Simulation summary

compound & symmetry & system & method & result \\
\hline
O$_{6}$SnSrTi$_{2}$ & P4/mmm, #123 & - & PBEsol & lowest optical phonon at the zone centre (negative if imaginary) -158.4 cm⁻¹ \\
ordered HfS$_{1.5}$Se$_{0.5}$ & P3m1, #156 & +2.25% shear strain between [0001] and [11-20] & LDA & hole mass (harmonic mean over directions) 0.281 m_e \\